{"formula": "ordered Ta0.2Nb0.8C", "sg": "C2/m", "xc": "MACE-MPA-0 (machine-learned potential)", "lowest optical phonon at the zone centre (negative if imaginary) [cm⁻¹]": 108.2}